First-principles data

Formula & Case & Method & Remark & Energy of the molecular precursor state relative to the gas-phase molecule plus the empty glass [eV] \\
\hline
a-GeSe2 & reaction Ge-Se + H2O → Ge-OH + H-Se of one molecule with one Ge-Se bond, at one 2.4 Å bond picked for a low product, with the attacked Ge bonded to 4 Se, and the leaving Se to 1 Se and 1 Ge at an angle of 108° to the bond & r²SCAN on r²SCAN+rVV10 geometries & not checked against measurements; a learned potential made the glass & -0.02 \\
a-GeSe & reaction Ge-Se + H2 → Ge-H + H-Se of one molecule with one Ge-Se bond, representative scissile bond of 2.52 Å, attacked Ge center 3-fold coordinated by Se, departing Se 2-fold by Ge with a bond angle of 109° & PBE0-D3(BJ) on r²SCAN+rVV10 geometries & not checked against measurements; a learned potential made the glass; includes a lasting rearrangement of the glass & 0.14 \\
silicon-rich hydrogenated amorphous silicon nitride (SiN:H) with 13% H (modelled as Si52N56H16) & reaction Si-H + HBr → Si-Br + H2 of one molecule with one Si-H bond, at one 1.5 Å bond picked for a low transition state and for a low product, with the attacked Si bonded to 1 H, 2 N and 1 Si, and the leaving H to 1 Si & r²SCAN+rVV10 & not checked against measurements; the glass is a bond-switching model & -0.32 \\
a-GeO2 & reaction Ge-O + HCl → Ge-Cl + H-O of one molecule with one Ge-O bond, one site picked for a low-lying product, d(Ge–O) = 1.74 Å, ∠Ge–O–Ge = 136°, attacked Ge bound to 4 O, leaving O to 2 Ge & r²SCAN+rVV10 & not checked against measurements; a learned potential made the glass & -0.48 \\
a-ZrO2 & reaction Zr-O + CH3OH → Zr-OCH3 + H-O of one molecule with one Zr-O bond, for cleavage of one 2.02 Å bond selected for a low transition-state energy, where the attacked Zr has 6 O neighbors and the departing O has 3 Zr neighbors, with angles of 130° and 132° to the bond at that O & rev-vdW-DF2 on r²SCAN+rVV10 geometries & not checked against measurements; a learned potential made the glass; other bonds change too; the search is unsure in glasses with a metal & 0.50 \\
a-LaAlO3 & reaction Al-O + H2 → Al-H + H-O of one molecule with one Al-O bond, for one 1.76 Å Al–O bond chosen for a low-energy transition state, attacked Al bonded to 4 O, leaving O bonded to 1 Al and 3 La at 84°, 123° and 131° to that bond & r²SCAN+rVV10 & not checked against measurements; a learned potential made the glass; other bonds change too; the search is unsure in glasses with a metal & 0.16 \\
a-GeS2 & reaction Ge-S + H2S → Ge-SH + H-S of one molecule with one Ge-S bond, one site picked for a low-lying product, d(Ge–S) = 2.42 Å, ∠Ge–S–Ge = 89°, attacked Ge bound to 2 S, leaving S to 2 Ge & r²SCAN+rVV10 & not checked against measurements; a learned potential made the glass & 0.38 \\
a-Nb2O5 & reaction Nb-O + CH3OH → Nb-OCH3 + H-O of one molecule with one Nb-O bond, representative scissile bond of 2.05 Å, attacked Nb center 7-fold coordinated by O, departing O 2-fold by Nb with a bond angle of 110° & r²SCAN on r²SCAN+rVV10 geometries & not checked against measurements; a learned potential made the glass; other bonds change too; the search is unsure in glasses with a metal & -0.07 \\